Calculated properties

formula & space group & system & theory & remark & result \\
\hline
(1 0 0)-oriented intermetallic Y2RhNiAl surface & Imm2 & 6.2 Å thick film & r²SCAN+rVV10 & - & surface energy 1.6 J/m2 \\
CsCl2 (cesium chloride) & I4/mmm & neutral interstitial hydrogen, Cl-rich environment, 30 atoms per supercell & LDA & doubtful: it includes the strain energy of another functional's geometry & defect formation energy 2.2 eV \\
Ca2Rh6B & Fm-3m & - & PET-OMAD-S (machine-learned potential) & - & energy of formation -0.3 eV/atom \\
CeO2 (ceric oxide) & - & (111) slab, approximately 9 Å thick & HSE06 & - & electron affinity 3.6 eV \\